First-principles data

With DFT-r2SCAN, we obtain for a single He atom inserted into amorphous Ru50Ta50 (1.98, 2.13 and 2.56 Å from nearby tantalum atoms, at one cell's lowest-energy site) (remark: a learned potential made the glass) a vibrational frequency of He in the fixed host (lowest of three modes) of 407 cm⁻¹, a vibrational frequency of He in the fixed host (middle of three modes) of 449 cm⁻¹ and a vibrational frequency of He in the fixed host (highest of three modes) of 593 cm⁻¹.